[r2SCAN meta-GGA] CuFeSr2O4 (C2/m, no. 12), 4.5 GPa: atomic volume = 14.1 Å3/atom
[DFT (PBEsol)] Zr2CrIr2CuGa2 (P-4m2): E_f = -0.50 eV/atom